Computed values

Compound & Case & Theory & Remark & Result \\
\hline
O vacancy with 2 neighboring O replaced by 2 N, near the a-SiO2/a-InGaZnO4 interface & z = 3.3 Å into amorphous InGaZnO4, with z = 0 at interface 1 & HSE & one site in one model; a metastable level; the glass itself may hold the carrier; includes a wider rearrangement of the stack; this method missed its lab check & transition level above valence band of amorphous InGaZnO4 (+2/+1) 2.20 eV \\
near-interfacial V_O defect with one N atom added, a-Al2O3 on a-InGaZnO4 & z = 2.0 Å into amorphous Al2O3, with z = 0 at interface 2 & HISS & one site in one model; a metastable level in HSE06; the passivant doesn't stay bonded at the defect; includes a wider rearrangement of the stack; an unsure charge correction; its depth differs with its charge; the same calculation in HSE06 missed its lab check & transition level above valence band of amorphous InGaZnO4 (+4/+3) 3.40 eV \\
magnesium substituting for gallium near the interface of amorphous HfO2 on amorphous InGaZnO4 & z = 3.1 Å into amorphous InGaZnO4, with z = 0 at interface 1 & r²SCAN & one site in one model; a metastable level in HSE06; the glass itself may hold the carrier; involves a charge at which the stack's own anions bond to each other; the same calculation in HSE06 missed its lab check & transition level above valence band of amorphous InGaZnO4 (+1/0) 0.61 eV \\